an O vacancy near the interface of HfO2/SiO2 on Si(001), 1.8 Å into the amorphous HfO2 from interface 3, the second interface of SiO2 with HfO2, at a site bonded to 3 Hf; HSE06 (remark: one site in one model; a lower structure may be missing; this method missed its lab check); vertical transition level relative to the Si valence band maximum, q = +2 → +1: 2.06 eV; relaxation energy after the vertical transition from charge +2 to +1: 1.14 eV; mass-weighted distortion ΔQ (+2/+1): 6.6 amu^½ Å
Sb on Si's site near the interface of SiO2 on Si(001) (model 3), 1.2 Å into the amorphous SiO2 from interface 2, at a site bonded to 4 O; HSE06 (remark: one site in one model; includes a wider rearrangement of the stack; not converged with the cell's size; this method missed its lab check); vertical transition level relative to the Si valence band maximum, q = +1 → 0: 0.76 eV; relaxation energy after the vertical transition from charge +1 to 0: 0.28 eV; vertical transition level relative to the Si valence band maximum, q = 0 → +1: 0.07 eV; relaxation energy after the vertical transition from charge 0 to +1: 0.41 eV; mass-weighted distortion ΔQ (+1/0): 3.7 amu^½ Å